- MoO3 (Pm-3m): PBEsol computed band gap 0.0 eV [expt.: MoO3 (Pnma): optical gap 3.05 eV]